Q: What does rev-vdW-DF2 give for atomic O on CH2CHCH2-precovered Rh(211) (2.8 CH2CHCH2/nm²) (1.07 nm² cell) (remark: the layer rearranges into a higher form than its reference, and a lower one may exist)?
A: The shortest bond from adsorbate O to surface Rh is 1.89 Å.